Computed values

NiAuSn2 (Pmmn), (001) surface, 9.0 Å film / HSE03 (remark: doubtful: it includes the strain energy of another functional's geometry) / surface energy 0.79 J m⁻²